Compound & Case & Theory & Remark & Initial-state Zn 1s core-level binding energy shift relative to the Zn average in the defect-free film [eV] & Initial-state Zn 1s core-level binding energy shift relative to the same atom in the defect-free structure [eV] \\
\hline
InGaZnO$_{4}$ in the amorphous state & Zn atom (bonded to 3 O and 1 H; to 4 O without the defect; 1.73 Å from the defect) at interstitial H (charge -1; as H on metal; nearest metals Zn at 1.7 Å, Zn at 1.7 Å, Ga at 2.2 Å, In at 2.8 Å and In at 3.0 Å) & r2SCAN & not checked against measurements; a learned potential made the glass; usually not the lowest form at this charge; without the cell's charged background, about 0.2 eV higher per unit of positive charge; with the core hole its sign may differ & -0.12 & -0.06 \\